Simulation summary

Formula, Space group, System, Theory, Calculated Eg^dir [eV], experimental value
cotunnite-type CaH2, "Pnma, #62", -, RPBE, 3.80, -
ferroelectric LiTaO3, R3c, on the r2SCAN structure, LC-ωPBE, 10.97, smallest direct gap 4.9 eV (298 K)
trigonal SrMn2As2, "P-3m1, #164", -, HSE06, 1.85, -
antifluorite Mg2Pb, -, -, r2SCAN-L, 0.49, -